Simulation summary

compound & space group & case & theory & theoretical band gap [eV] \\
\hline
CuCd$_{2}$GaS$_{4}$ & I$\bar{4}$2m, no. 121 & -1.5% [001] uniaxial strain, lateral dimensions fixed & LDA & 0.8 \\
MgHf5 & P-62m & on the lattice of MgAg5 & r2SCAN & 0.0 \\
Cu2InSn & Pmc21 & - & LDA & 0.0 \\
BiSbP2Te6 & Cm & -1.5% biaxial strain in the (100) plane & HSE06+D3(BJ) & 0.4 \\
C$_{3}$H$_{9}$ClSi & P2$_{1}$/m, no. 11 & P = 4 GPa & DD-r²SCANH & 9.6 \\
ZrIrCo & Imma, no. 74 & - & PBEsol & 0.0 \\
RbBaRhF$_{6}$ & F$\bar{4}$3m, no. 216 & - & MS2 & 3.1 \\
SbAsTe$_{3}$ & P2$_{1}$/m, no. 11 & - & HSE12 & 0.6 \\
VMn3Se6 & R-3 & -1.6% biaxial strain in the (0001) plane & r2SCAN & 0.0 \\
K$_{2}$TlInSb$_{2}$ & Cm, no. 8 & lattice fixed to that of K$_{2}$AlInSb$_{2}$ & HSE06 & 0.5 \\
InAl7As7Bi & Cm & - & evGW0@r²SCAN & 1.4 \\
MnFeGe & Pmmn, no. 59 & - & HSE06 & 0.0 \\